Relaxed structures from a DFT study of these cases:
- dicarbonyl(cyclopentadienyl)cobalt adsorbed on a full inhibitor layer of butanethiol (bound by BuSH → C4H9S* + ½ H2; 6.1 per nm²) on bare Cu(111)
- the reaction [C4H9S]* + CoCp(CO)2 → C5H5* + [C4H9S]Co(CO)2 (CoCp(CO)2 = dicarbonyl(cyclopentadienyl)cobalt) at a full inhibitor layer of butanethiol (bound by BuSH → C4H9S* + ½ H2; 6.1 per nm²) on bare Cu(111)
- the reaction CoCp(CO)2 → Co(C5H5)(CO)* + CO* (CoCp(CO)2 = dicarbonyl(cyclopentadienyl)cobalt) at a full inhibitor layer of butanethiol (bound by BuSH → C4H9S* + ½ H2; 6.1 per nm²) on bare Cu(111)
- the reaction CoCp(CO)2 → Co(CO)2* + C5H5* (CoCp(CO)2 = dicarbonyl(cyclopentadienyl)cobalt) at a full inhibitor layer of butanethiol (bound by BuSH → C4H9S* + ½ H2; 6.1 per nm²) on bare Cu(111)
- dicarbonyl(cyclopentadienyl)cobalt adsorbed on a full inhibitor layer of butanethiol (bound by BuSH → C4H9S* + ½ H2; 6.1 per nm²), less one molecule per cell, on bare Cu(111)
- the reaction CoCp(CO)2 → Co(C5H5)(CO)* + CO* (CoCp(CO)2 = dicarbonyl(cyclopentadienyl)cobalt) at a full inhibitor layer of butanethiol (bound by BuSH → C4H9S* + ½ H2; 6.1 per nm²), less one molecule per cell, on bare Cu(111)
- the reaction [C4H9S]* + CoCp(CO)2 → [C4H9S]Co(C5H5)(CO)* + CO (CoCp(CO)2 = dicarbonyl(cyclopentadienyl)cobalt) at a full inhibitor layer of butanethiol (bound by BuSH → C4H9S* + ½ H2; 6.1 per nm²), less one molecule per cell, on bare Cu(111)

They can include metastable forms and reference structures, such as a clean host or a free molecule. Learned potentials proposed many of the starting structures, and made any amorphous part.

A slab (C39CoCu108H77O2S8), relaxed in r2SCAN+rVV10 with the first 54 atoms held:
235
Lattice="13.0813 0 0 -6.5407 11.3288 0 0 0 30" pbc="T T F"
Cu 2.907 0 6
Cu 7.267 0 6
Cu 11.628 0 6
Cu 0.727 1.259 6
Cu 5.087 1.259 6
Cu 9.448 1.259 6
Cu -1.454 2.518 6
Cu 2.907 2.518 6
Cu 7.267 2.518 6
Cu 0.727 3.776 6
Cu 5.087 3.776 6
Cu 9.448 3.776 6
Cu -1.454 5.035 6
Cu 2.907 5.035 6
Cu 7.267 5.035 6
Cu -3.634 6.294 6
Cu 0.727 6.294 6
Cu 5.087 6.294 6
Cu -1.454 7.553 6
Cu 2.907 7.553 6
Cu 7.267 7.553 6
Cu -3.634 8.811 6
Cu 0.727 8.811 6
Cu 5.087 8.811 6
Cu -5.814 10.07 6
Cu -1.453 10.07 6
Cu 2.907 10.07 6
Cu 1.454 0 8.056
Cu 5.814 0 8.056
Cu 10.174 0 8.056
Cu -0.727 1.259 8.056
Cu 3.634 1.259 8.056
Cu 7.994 1.259 8.056
Cu 1.454 2.518 8.056
Cu 5.814 2.518 8.056
Cu 10.174 2.518 8.056
Cu -0.727 3.776 8.056
Cu 3.634 3.776 8.056
Cu 7.994 3.776 8.056
Cu -2.907 5.035 8.056
Cu 1.454 5.035 8.056
Cu 5.814 5.035 8.056
Cu -0.727 6.294 8.056
Cu 3.634 6.294 8.056
Cu 7.994 6.294 8.056
Cu -2.907 7.553 8.056
Cu 1.454 7.553 8.056
Cu 5.814 7.553 8.056
Cu -5.087 8.811 8.056
Cu -0.727 8.811 8.056
Cu 3.634 8.811 8.056
Cu -2.907 10.07 8.056
Cu 1.454 10.07 8.056
Cu 5.814 10.07 8.056
Cu 2.183 1.243 10.108
Cu 6.538 1.226 10.141
Cu 10.899 1.245 10.107
Cu 0.005 2.497 10.096
Cu 4.365 2.507 10.091
Cu 8.734 2.528 10.096
Cu -2.18 3.779 10.118
Cu 2.186 3.753 10.105
Cu 6.534 3.769 10.092
Cu -0.013 5.023 10.089
Cu 4.336 5.019 10.135
Cu 8.69 5.02 10.15
Cu -2.177 6.272 10.129
Cu 2.183 6.285 10.098
Cu 6.526 6.276 10.098
Cu 4.357 7.531 10.092
Cu 8.721 7.508 10.082
Cu 0.005 7.555 10.087
Cu -2.201 8.794 10.098
Cu 2.178 8.795 10.117
Cu -4.389 10.06 10.121
Cu 0.004 10.092 10.118
Cu 4.345 10.056 10.07
Cu -2.189 11.303 10.082
Cu 2.164 11.315 10.133
Cu 6.548 11.296 10.123
Cu 6.538 8.816 10.156
Cu 5.089 1.217 12.132
Cu 0.793 1.26 12.133
Cu 9.487 1.253 12.132
Cu -1.425 2.505 12.102
Cu 2.915 2.533 12.147
Cu 7.234 2.529 12.074
Cu 0.748 3.737 12.118
Cu 5.067 3.701 12.134
Cu 0.735 6.328 12.1
Cu 5.045 6.326 12.136
Cu 7.238 7.485 12.092
Cu -1.468 7.575 12.102
Cu -3.65 8.778 12.108
Cu 0.748 8.839 12.119
Cu 5.072 8.793 12.127
Cu -1.497 10.033 12.11
Cu 2.917 10.093 12.136
Cu -3.619 11.247 12.129
Cu 5.051 11.282 12.092
Cu 9.465 3.754 12.189
Cu -1.361 5.015 12.247
Cu 2.835 5.012 12.192
Cu 7.237 5.013 12.223
Cu -3.605 6.302 12.173
Cu 2.878 7.472 12.174
Cu 7.301 0.021 12.421
Cu 7.253 10.088 12.383
S -0.131 0.287 13.95
S 3.656 1.19 13.918
C 11.427 2.724 13.904
S 5.621 5.02 13.905
C -0.376 6.249 13.867
S 8.137 8.55 13.931
S 3.64 8.748 13.915
S 8.257 1.53 13.969
S 9.279 5.081 14.037
S -0.131 9.828 13.96
Co 0.847 5.089 14.166
O -1.162 7.091 14.225
H 3.449 3.842 14.45
H 1.264 2.406 15.018
O 11.29 2.791 15.04
C 2.576 4.204 14.96
H 1.028 8.067 15.129
H -2.873 8.283 15.139
H 5.308 7.586 15.208
H 5.535 9.339 15.242
H 2.665 11.028 15.204
H 5.517 0.53 15.271
H 5.312 2.289 15.275
C 1.431 3.429 15.305
H 3.063 6.349 15.294
C 4.798 8.543 15.347
C 9.039 0.75 15.443
C 4.787 1.336 15.38
H -1.823 5.027 15.428
C -3.804 8.798 15.368
C 0.651 9.04 15.44
H -3.589 9.869 15.398
H 10.016 1.217 15.541
H 7.081 4.076 15.534
C 2.394 5.522 15.464
C 0.615 0.025 15.613
H 1.601 0.491 15.577
C 6.436 4.958 15.56
C -2.846 5.339 15.605
H 7.077 5.843 15.596
H 1.511 9.666 15.667
H -5.787 10.283 15.727
H -2.829 6.413 15.766
C 0.56 4.255 16.053
C 1.146 5.551 16.145
H -0.5 1.627 16.532
H -0.388 3.96 16.465
H -0.936 8.088 16.528
H 4.789 4.056 16.625
H 0.688 6.406 16.618
H 8.53 7.212 16.615
C -4.459 8.303 16.647
C -0.271 8.949 16.643
H 3.425 0.311 16.679
H 7.365 0.293 16.716
C -0.243 0.586 16.732
C 8.22 0.974 16.7
C 4.007 1.239 16.68
H 7.8 1.987 16.685
H 3.281 2.058 16.738
H 9.652 3.555 16.674
C 5.454 4.922 16.714
H 4.802 5.8 16.684
H 3.311 7.831 16.739
C 4.059 8.628 16.671
H 7.596 8.678 16.713
H 3.501 9.568 16.71
H -0.921 9.832 16.692
H 11.889 0.039 16.775
C 9.656 4.639 16.818
H 8.618 4.939 16.967
H 5.582 7.632 17.827
H -2.678 8.322 17.846
H 5.702 9.377 17.842
H 5.586 0.404 17.878
C 4.895 1.252 17.919
H 9.894 1.526 17.917
H 5.523 2.149 17.913
H 1.218 7.989 17.882
C 4.986 8.549 17.88
C -3.694 8.718 17.897
C 0.536 8.843 17.939
H -3.588 9.809 17.906
C 9.065 0.81 17.96
H 1.371 1.135 18.03
H -1.586 4.698 17.962
H 1.182 9.723 18.018
H 2.995 11.149 17.961
C 0.475 0.509 18.076
H 6.819 3.992 18.099
C 6.171 4.876 18.061
C -2.631 5.009 18.073
H 6.839 5.741 18.148
H -2.607 6.101 18.161
H -5.713 10.815 18.254
H -0.763 1.981 19.076
C -0.409 0.958 19.232
C 8.277 1.002 19.248
C 4.096 1.183 19.214
H 4.534 3.995 19.174
C 5.199 4.859 19.232
H 4.574 5.754 19.229
H 8.619 7.164 19.2
H -0.908 7.803 19.187
C -4.366 8.253 19.181
C 4.222 8.595 19.197
C -0.32 8.725 19.192
H 3.524 0.254 19.274
H 11.793 0.315 19.325
H 3.383 2.008 19.284
H 7.793 1.982 19.269
H 9.913 3.315 19.318
C 9.876 4.405 19.348
H 3.491 7.784 19.255
H 7.71 8.671 19.276
H 3.673 9.534 19.304
H -1.02 9.562 19.275
H 7.493 0.248 19.352
H 8.831 4.694 19.485
H 8.925 0.932 20.125
H 4.75 1.231 20.087
H 4.893 8.502 20.054
H -3.794 8.551 20.063
H 0.3 8.717 20.091
H 0.128 0.931 20.182
H -2.65 4.733 20.229
H 5.722 4.817 20.189

A slab (C39CoCu108H77O2S8), relaxed in r2SCAN+rVV10 with the first 54 atoms held:
235
Lattice="13.0813 0 0 -6.5407 11.3288 0 0 0 30" pbc="T T F"
Cu 2.907 0 6
Cu 7.267 0 6
Cu 11.628 0 6
Cu 0.727 1.259 6
Cu 5.087 1.259 6
Cu 9.448 1.259 6
Cu -1.454 2.518 6
Cu 2.907 2.518 6
Cu 7.267 2.518 6
Cu 0.727 3.776 6
Cu 5.087 3.776 6
Cu 9.448 3.776 6
Cu -1.454 5.035 6
Cu 2.907 5.035 6
Cu 7.267 5.035 6
Cu -3.634 6.294 6
Cu 0.727 6.294 6
Cu 5.087 6.294 6
Cu -1.454 7.553 6
Cu 2.907 7.553 6
Cu 7.267 7.553 6
Cu -3.634 8.811 6
Cu 0.727 8.811 6
Cu 5.087 8.811 6
Cu -5.814 10.07 6
Cu -1.453 10.07 6
Cu 2.907 10.07 6
Cu 1.454 0 8.056
Cu 5.814 0 8.056
Cu 10.174 0 8.056
Cu -0.727 1.259 8.056
Cu 3.634 1.259 8.056
Cu 7.994 1.259 8.056
Cu 1.454 2.518 8.056
Cu 5.814 2.518 8.056
Cu 10.174 2.518 8.056
Cu -0.727 3.776 8.056
Cu 3.634 3.776 8.056
Cu 7.994 3.776 8.056
Cu -2.907 5.035 8.056
Cu 1.454 5.035 8.056
Cu 5.814 5.035 8.056
Cu -0.727 6.294 8.056
Cu 3.634 6.294 8.056
Cu 7.994 6.294 8.056
Cu -2.907 7.553 8.056
Cu 1.454 7.553 8.056
Cu 5.814 7.553 8.056
Cu -5.087 8.811 8.056
Cu -0.727 8.811 8.056
Cu 3.634 8.811 8.056
Cu -2.907 10.07 8.056
Cu 1.454 10.07 8.056
Cu 5.814 10.07 8.056
Cu 2.164 1.261 10.136
Cu 6.525 1.264 10.135
Cu 10.916 1.252 10.108
Cu 0.003 2.506 10.081
Cu 4.348 2.518 10.117
Cu 8.71 2.515 10.097
Cu 6.542 3.731 10.106
Cu -2.173 3.772 10.12
Cu 2.192 3.751 10.102
Cu -0.015 5.03 10.11
Cu 4.352 5.014 10.09
Cu 8.724 5.03 10.085
Cu -2.175 6.279 10.114
Cu 2.183 6.286 10.088
Cu 6.546 6.286 10.077
Cu 4.346 7.536 10.089
Cu 8.733 7.524 10.113
Cu -0.005 7.554 10.091
Cu -2.203 8.801 10.123
Cu 6.526 8.805 10.126
Cu -4.369 10.054 10.096
Cu -0.01 10.059 10.096
Cu 4.355 10.071 10.109
Cu -2.185 11.315 10.098
Cu 2.176 11.316 10.098
Cu 6.549 11.309 10.119
Cu 2.165 8.802 10.155
Cu 9.546 1.301 12.097
Cu -1.411 2.604 12.143
Cu 0.756 3.792 12.098
Cu 5.082 3.786 12.145
Cu 9.454 3.758 12.103
Cu 2.935 5.01 12.148
Cu 7.301 5.029 12.076
Cu 0.726 6.322 12.111
Cu 5.113 6.276 12.081
Cu -1.469 7.525 12.12
Cu 7.26 7.478 12.12
Cu 5.086 8.763 12.144
Cu -1.511 10.116 12.15
Cu -3.683 11.298 12.1
Cu 0.651 11.303 12.099
Cu 0.713 1.284 12.192
Cu 5.076 1.282 12.151
Cu -3.612 6.287 12.184
Cu 2.878 7.457 12.169
Cu -3.643 8.793 12.173
Cu 0.72 8.817 12.198
Cu -5.824 10.09 12.179
Cu 2.867 10.161 12.165
Cu 5.094 11.253 12.156
Cu 7.322 2.479 12.293
Cu 2.874 2.562 12.256
Cu -1.334 5.064 12.263
S 3.581 8.847 13.839
S 8.303 1.014 13.901
S 3.686 1.236 13.94
S 12.25 1.173 13.915
S 6.497 4.112 13.916
S -2.821 5.046 13.942
S 7.958 8.834 13.934
S -0.8 8.976 13.923
Co 1.49 5.162 14.082
C 3.191 5.462 14.117
O 4.123 5.853 14.724
H 1.866 3.018 15.007
H 6.316 6.284 14.964
C 1.015 6.443 15.114
C 6.828 5.365 15.237
H 7.903 5.544 15.198
H -0.405 10.945 15.234
H 5.579 1.808 15.311
H 9.942 2.074 15.276
H 5.432 8.433 15.316
H -6.262 10.952 15.341
C 8.866 1.93 15.404
C 4.504 1.951 15.444
H 8.374 2.904 15.367
H 4.3 3.019 15.4
H -3.198 6.907 15.409
H -3.201 8.948 15.368
C 4.51 9.008 15.428
C -4.196 9.386 15.444
H 0.897 9.758 15.407
C -0.186 9.892 15.414
H -4.089 10.47 15.365
C 0.053 0.682 15.466
H 0.989 1.24 15.483
H -0.695 3.629 15.514
C -2.587 6.009 15.509
H -1.535 6.295 15.537
H 4.762 10.067 15.483
C 1.529 3.831 15.649
O 0.949 7.245 15.941
C 0.158 3.903 16.119
H 5.303 4.548 16.469
H 2.675 8.974 16.539
H 9.029 0.185 16.648
H 11.849 1.946 16.631
C 6.354 4.821 16.569
H 3.548 7.463 16.561
C 3.679 8.548 16.609
H 4.155 0.236 16.678
H 7.457 0.955 16.692
C 12.305 0.959 16.707
C 8.531 1.162 16.667
C 3.988 1.315 16.717
H 9.069 4.863 16.654
C -2.975 5.196 16.73
H 8.023 7.866 16.683
H -0.852 8.284 16.676
C -4.932 8.953 16.698
C -0.813 9.372 16.695
H 7.136 9.37 16.694
H 11.483 0.24 16.783
H 2.907 1.471 16.793
H 6.89 3.895 16.809
H -2.372 4.288 16.776
C 2.341 4.277 16.775
H 3.413 4.388 16.759
H -1.843 9.72 16.762
C 0.161 4.381 17.409
H 5.957 6.733 17.447
C 6.489 5.814 17.714
C 1.518 4.612 17.813
H 7.539 6.092 17.84
H 1.03 9.697 17.753
H 0.882 1.662 17.857
H 5.746 1.771 17.884
C 8.936 1.924 17.926
H 10.004 2.154 17.879
H 8.423 2.891 17.943
C -0.042 9.822 17.934
C 0.084 0.92 17.964
C 4.659 1.888 17.964
H 4.47 2.961 18.01
H -0.698 4.572 18.03
C -2.801 6.014 18.007
H -3.452 6.89 17.955
H 5.352 8.664 17.974
H -3.228 8.92 18.009
C 4.293 8.94 17.951
C -4.221 9.374 17.983
H -4.056 10.455 17.969
H -5.976 11.271 18.043
H -1.779 6.402 18.05
H 4.265 10.03 18.061
H -0.198 10.892 18.094
H 1.825 5.017 18.769
H 4.876 5.048 18.945
C 5.943 5.266 19.026
H 3.627 7.196 19.044
H -0.19 7.987 19.069
C 3.57 8.284 19.119
H 2.511 8.552 19.126
H 4.345 0.159 19.246
H 9.081 0.169 19.199
C -0.698 1.208 19.237
C 4.152 1.235 19.243
C 8.631 1.166 19.212
H -1.125 2.213 19.207
C -4.981 8.983 19.243
C -0.429 9.047 19.187
H 3.074 1.381 19.347
H 6.448 4.336 19.305
H 8.926 4.885 19.276
C 9.964 5.227 19.272
H 7.948 7.901 19.295
H 7.114 9.453 19.28
H 11.563 0.499 19.374
H 7.555 1.038 19.353
H -2.484 4.339 19.359
H -1.498 9.126 19.396
H 6.076 5.979 19.843
H -0.055 1.148 20.117
H 4.633 1.663 20.125
H 9.021 1.697 20.083
H 4 8.582 20.078
H -4.436 9.286 20.14
H 0.108 9.417 20.063
H -2.963 5.836 20.165

A slab (C39CoCu108H77O2S8), relaxed in r2SCAN+rVV10 with the first 54 atoms held:
235
Lattice="13.0813 0 0 -6.5407 11.3288 0 0 0 30" pbc="T T F"
Cu 2.907 0 6
Cu 7.267 0 6
Cu 11.628 0 6
Cu 0.727 1.259 6
Cu 5.087 1.259 6
Cu 9.448 1.259 6
Cu -1.454 2.518 6
Cu 2.907 2.518 6
Cu 7.267 2.518 6
Cu 0.727 3.776 6
Cu 5.087 3.776 6
Cu 9.448 3.776 6
Cu -1.454 5.035 6
Cu 2.907 5.035 6
Cu 7.267 5.035 6
Cu -3.634 6.294 6
Cu 0.727 6.294 6
Cu 5.087 6.294 6
Cu -1.454 7.553 6
Cu 2.907 7.553 6
Cu 7.267 7.553 6
Cu -3.634 8.811 6
Cu 0.727 8.811 6
Cu 5.087 8.811 6
Cu -5.814 10.07 6
Cu -1.453 10.07 6
Cu 2.907 10.07 6
Cu 1.454 0 8.056
Cu 5.814 0 8.056
Cu 10.174 0 8.056
Cu -0.727 1.259 8.056
Cu 3.634 1.259 8.056
Cu 7.994 1.259 8.056
Cu 1.454 2.518 8.056
Cu 5.814 2.518 8.056
Cu 10.174 2.518 8.056
Cu -0.727 3.776 8.056
Cu 3.634 3.776 8.056
Cu 7.994 3.776 8.056
Cu -2.907 5.035 8.056
Cu 1.454 5.035 8.056
Cu 5.814 5.035 8.056
Cu -0.727 6.294 8.056
Cu 3.634 6.294 8.056
Cu 7.994 6.294 8.056
Cu -2.907 7.553 8.056
Cu 1.454 7.553 8.056
Cu 5.814 7.553 8.056
Cu -5.087 8.811 8.056
Cu -0.727 8.811 8.056
Cu 3.634 8.811 8.056
Cu -2.907 10.07 8.056
Cu 1.454 10.07 8.056
Cu 5.814 10.07 8.056
Cu 2.187 6.294 10.043
Cu 2.171 1.242 10.131
Cu 6.532 1.247 10.129
Cu 10.886 1.235 10.143
Cu -0.013 2.49 10.071
Cu 4.365 2.526 10.12
Cu 8.707 2.511 10.096
Cu 10.893 3.739 10.091
Cu 2.184 3.765 10.09
Cu 6.507 3.753 10.133
Cu -0.032 5.013 10.085
Cu 8.723 5.02 10.099
Cu -2.194 6.289 10.088
Cu 6.513 6.303 10.134
Cu -0.006 7.541 10.061
Cu 4.36 7.514 10.131
Cu 8.715 7.527 10.101
Cu -2.189 8.807 10.128
Cu 2.183 8.793 10.135
Cu 6.537 8.797 10.129
Cu -4.357 10.067 10.093
Cu -0.004 10.07 10.09
Cu 4.371 10.058 10.101
Cu -2.177 11.321 10.108
Cu 2.183 11.305 10.088
Cu 6.54 11.306 10.107
Cu 4.352 5.033 10.167
Cu 9.444 1.258 12.141
Cu -1.437 2.542 12.144
Cu 2.892 2.561 12.141
Cu 9.461 3.724 12.143
Cu 0.717 3.757 12.081
Cu -1.451 5.009 12.137
Cu 7.284 5.029 12.07
Cu 0.68 6.258 12.052
Cu -1.449 7.483 12.12
Cu -3.611 8.791 12.133
Cu 0.74 8.784 12.112
Cu 5.111 8.765 12.139
Cu -5.803 10.093 12.131
Cu 2.918 10.112 12.132
Cu 0.739 11.266 12.125
Cu 0.742 1.269 12.161
Cu 5.115 1.297 12.155
Cu 7.245 2.607 12.176
Cu 2.854 5.009 12.157
Cu -3.62 6.306 12.159
Cu 2.909 7.485 12.194
Cu 7.265 7.47 12.187
Cu -1.441 10.102 12.162
Cu -3.633 11.272 12.151
Cu 5.1 11.264 12.186
Cu 5.058 3.817 12.32
Cu 5.104 6.253 12.335
C 1.976 6.148 13.481
S 3.755 1 13.934
S 12.347 1.236 13.945
S 7.907 1.278 13.881
S -5.035 8.73 13.91
S -0.691 8.76 13.895
S 3.719 8.993 13.921
S 10.128 4.984 13.951
H 7.344 4.76 14.296
S 5.039 5.246 14.53
H 2.252 3.521 14.643
O 1.845 6.321 14.639
H -0.895 4.239 14.991
H 5.684 9.827 15.031
H -1.211 10.851 14.98
H 1.349 1.538 15.139
C 6.785 5.227 15.116
H 1.331 8.32 15.144
H 9.883 0.822 15.18
H -1.147 5.99 15.18
H 7.126 6.263 15.183
H -3.64 7.293 15.23
H -3.031 8.953 15.223
C 4.829 0.422 15.329
C 9.022 1.472 15.343
H 9.369 2.507 15.3
C -1.625 5.009 15.253
C -3.927 8.342 15.347
C 0.475 8.965 15.326
C 4.896 9.142 15.34
H 0.815 10.003 15.284
C 0.425 1.015 15.378
H 5.593 1.194 15.431
H 5.325 8.141 15.448
H -5.888 11.276 15.426
C 2.456 3.68 15.695
H 4.382 2.598 15.952
H 7.947 3.873 16.291
H 0.831 5.046 16.341
C 3.595 3.167 16.402
C 7.036 4.466 16.418
Co 3.674 5.209 16.358
H 3.729 10.566 16.447
H -0.433 2.595 16.543
H -0.726 7.661 16.528
C 4.06 0.195 16.622
C 8.278 1.15 16.625
H 7.311 1.659 16.625
H 10.452 3.733 16.644
H 6.222 3.759 16.596
C 1.708 4.475 16.583
C -2.281 4.768 16.605
C -0.218 8.625 16.629
C 4.206 9.595 16.611
H -2.855 10.5 16.649
H 8.06 0.078 16.661
H 3.175 0.832 16.657
C -0.202 1.532 16.658
H 9.902 5.391 16.666
H 7.518 8.015 16.689
C -4.642 8.602 16.656
H -4.951 9.652 16.706
H 11.924 1.025 16.829
H -1.003 9.356 16.831
H 3.407 8.894 16.862
C 4.136 6.445 17.437
H 8.149 5.915 17.529
H 5.941 10.46 17.533
C 7.201 5.38 17.625
H 6.427 6.146 17.601
H 1.636 1.913 17.694
C 3.557 3.649 17.722
H 1.442 7.723 17.655
H 10.055 1.144 17.846
H 5.315 1.496 17.775
H -0.54 4.38 17.815
C 2.409 4.509 17.818
C -1.404 5.047 17.821
H -1.002 6.062 17.755
H -3.404 7.248 17.79
C 0.758 8.568 17.803
H 5.757 8.758 17.838
H 1.386 9.465 17.796
C 5.201 9.693 17.766
H 1.031 0.289 17.918
C 4.92 0.477 17.852
C 0.722 1.339 17.858
C 9.043 1.559 17.878
H 9.166 2.645 17.875
C -3.787 8.27 17.877
H -2.898 8.906 17.895
H -0.739 11.157 17.852
O 4.321 7.03 18.423
H 4.275 3.465 18.505
H 2.122 5.076 18.692
C 7.157 4.662 18.964
H 7.967 3.937 19.059
H 6.215 4.124 19.087
C -2.158 4.874 19.133
C 4.55 9.986 19.11
H 4.053 10.956 19.114
H 8.224 0.042 19.199
C 4.161 0.33 19.163
H 3.313 1.018 19.198
C 8.338 1.128 19.157
H 7.341 1.569 19.218
C 0.091 1.76 19.178
H -0.118 2.831 19.191
H -3.035 5.524 19.181
H -0.59 7.581 19.2
H 7.653 7.763 19.202
C -4.562 8.429 19.177
C 0.061 8.458 19.153
H 10.579 3.844 19.253
H -0.563 9.335 19.345
H -4.936 9.452 19.285
H -2.771 10.647 19.288
H 12.231 1.235 19.355
H 3.805 9.228 19.353
H 7.245 5.365 19.796
H 5.293 9.992 19.911
H 4.805 0.544 20.02
H 8.895 1.438 20.044
H 0.754 1.544 20.019
H -1.522 5.109 19.99
H -3.939 8.208 20.047
H 0.785 8.38 19.967
